ReFe2Si (space group Fm-3m)
functional: r2SCAN
density of states within about 0.2 eV of the Fermi level: 0.676 states/eV per atom
mean Fermi velocity: 3.004 10⁵ m/s
spin polarisation near the Fermi level: 59.57 %
largest spin moment on one atom: 1.387 μB

Cr3TiC2N2 (space group C2/m), on the lattice of HfCr3C2N2
functional: r2SCAN+rVV10
density of states within about 0.2 eV of the Fermi level: 0.453 states/eV per atom

Ga3Ir2RuSc3 (space group P-62m)
functional: LDA
remark: doubtful
density of states within about 0.2 eV of the Fermi level: 0.769 states/eV per atom

Hf2LiCl6 (space group P-31m), at 2 GPa
functional: r2SCAN
density of states within about 0.2 eV of the Fermi level: 0.766 states/eV per atom

GaPd6Mg (space group P4/mmm)
functional: HSE06
density of states within about 0.2 eV of the Fermi level: 0.598 states/eV per atom
elastic constant C11: 143.2 GPa
elastic constant C12: 156.4 GPa
elastic constant C13: 139.2 GPa
elastic constant C33: 163.1 GPa
elastic constant C44: 69.35 GPa

L12 GaFe3, +2% uniaxial strain along [110]
functional: OFR2
density of states within about 0.2 eV of the Fermi level: 0.427 states/eV per atom
mean Fermi velocity: 3.065 10⁵ m/s
spin polarisation near the Fermi level: -33.84 %
largest spin moment on one atom: 2.426 μB
energy relative to the unstrained cell: 1.350 meV/atom
uniaxial stress, positive in tension: 2.446 GPa
observed: unstrained GaFe3 (Fm-3m): ordered moment 1.5 μB (for Fe, 298 K, site A)

CrSi (space group P213)
functional: vdW-DF2
density of states within about 0.2 eV of the Fermi level: 1.045 states/eV per atom

Ga2HgHf (space group P4/mmm)
functional: HSEsol
density of states within about 0.2 eV of the Fermi level: 0.275 states/eV per atom
mean Fermi velocity: 8.670 10⁵ m/s

Zn2V3 (space group I4/mmm), +1.5% uniaxial strain along [110], other dimensions held
functional: PBEsol
density of states within about 0.2 eV of the Fermi level: 0.741 states/eV per atom
energy relative to the unstrained cell: 1.190 meV/atom
uniaxial stress, positive in tension: 2.727 GPa

PdS2 (space group Pnnm), +3.6% biaxial strain in the (100) plane, other dimensions held
functional: LDA
density of states within about 0.2 eV of the Fermi level: 0.556 states/eV per atom

AlGa6Mg (space group P4/mmm), at 2.5 GPa
functional: HSEsol
remark: doubtful: the k-mesh, or the interpolation on it, may be too coarse
density of states within about 0.2 eV of the Fermi level: 0.303 states/eV per atom

Fe4EuCaSi4 (space group Cmmm), -2% biaxial strain in the (010) plane
functional: PBEsol+SOC
density of states within about 0.2 eV of the Fermi level: 1.311 states/eV per atom
largest spin moment on one atom: 6.312 μB
largest orbital moment on one atom, in size: 0.514 μB

PdPtZr2 (space group P2_1/m)
functional: r2SCAN
remark: doubtful
density of states within about 0.2 eV of the Fermi level: 0.434 states/eV per atom

AgNa2TlO2 (space group I4/mmm)
functional: MS0
density of states within about 0.2 eV of the Fermi level: 0.041 states/eV per atom

Sr2ZrIrO6 (space group C2/m), at 4 GPa
functional: r2SCAN
density of states within about 0.2 eV of the Fermi level: 0.336 states/eV per atom
spin polarisation near the Fermi level: -90.52 %
largest spin moment on one atom: 0.521 μB

CoPt2Cu3 (space group Pmmm), +0.5% biaxial strain in the (001) plane
functional: HSE06
density of states within about 0.2 eV of the Fermi level: 0.271 states/eV per atom
spin polarisation near the Fermi level: -13.54 %
largest spin moment on one atom: 2.403 μB

In2Au4Ca (space group I4/mmm), -1% biaxial strain in the (100) plane
functional: HSE06
density of states within about 0.2 eV of the Fermi level: 0.254 states/eV per atom

Hg2PdTa (space group P4/mmm), on the lattice of ZrPdHg2
functional: AM05
density of states within about 0.2 eV of the Fermi level: 1.058 states/eV per atom

ZnCaSr4 (space group P4/mmm)
functional: PBEsol
density of states within about 0.2 eV of the Fermi level: 1.130 states/eV per atom
shear modulus (Hill average): 9.42 GPa
Young's modulus (Hill average): 23.73 GPa
elastic constant C11: 34.24 GPa
elastic constant C12: 3.48 GPa
elastic constant C13: 12.84 GPa

Cr2N (dichromium nitride) (space group P4_2/mnm)
functional: PBEsol
density of states within about 0.2 eV of the Fermi level: 1.192 states/eV per atom
energy relative to the P-31m structure: 73.93 meV/atom

TlMoOF2 (space group P4/mmm)
functional: LAK
density of states within about 0.2 eV of the Fermi level: 0.398 states/eV per atom
spin polarisation near the Fermi level: -21.30 %

Ag8Cu (space group C2/m), +1.5% biaxial strain in the (100) plane
functional: PBEsol
density of states within about 0.2 eV of the Fermi level: 0.250 states/eV per atom
energy relative to the unstrained cell: 4.033 meV/atom
mean in-plane stress, positive in tension: 2.765 GPa

Au3BiTe4 (space group I4/mmm)
functional: r2SCAN
remark: doubtful
density of states within about 0.2 eV of the Fermi level: 0.539 states/eV per atom

Ni4Pt5Rh (space group P4/mmm)
functional: HISS
remark: doubtful
density of states within about 0.2 eV of the Fermi level: 0.284 states/eV per atom

A15 Nb3Pt (space group Pm-3n), -3% biaxial strain in the (110) plane
functional: HSE12s
density of states within about 0.2 eV of the Fermi level: 0.969 states/eV per atom
energy relative to the unstrained cell: 36.80 meV/atom
mean in-plane stress, positive in tension: -11.89 GPa

CuAg2Co2 (space group R3m)
functional: r2SCAN
density of states within about 0.2 eV of the Fermi level: 0.551 states/eV per atom
spin polarisation near the Fermi level: -52.84 %
largest spin moment on one atom: 2.031 μB

TiCu5 (space group F-43m), +0.5% uniaxial strain along [110]
functional: LDA
density of states within about 0.2 eV of the Fermi level: 0.708 states/eV per atom

InPd3AuNi (space group P-6m2)
functional: LAK
remark: doubtful: the average over energy may be far from the value at the Fermi level itself, and can even change the other way
density of states within about 0.2 eV of the Fermi level: 0.367 states/eV per atom

Hf2Cr2C3 (space group C2/m)
functional: LDA
density of states within about 0.2 eV of the Fermi level: 0.621 states/eV per atom

Co6BGa2 (space group P-62m)
functional: vdW-DF-cx
density of states within about 0.2 eV of the Fermi level: 1.301 states/eV per atom
spin polarisation near the Fermi level: -57.10 %
largest spin moment on one atom: 1.038 μB

AgCu2SbTe4 (space group I-42m)
functional: PBEsol
density of states within about 0.2 eV of the Fermi level: 0.275 states/eV per atom
shear modulus (Hill average): 16.90 GPa
Young's modulus (Hill average): 45.91 GPa
elastic constant C11: 68.00 GPa
elastic constant C12: 48.13 GPa
elastic constant C13: 46.15 GPa

MoV4Ti (space group F-43m)
functional: HSEsol
density of states within about 0.2 eV of the Fermi level: 1.331 states/eV per atom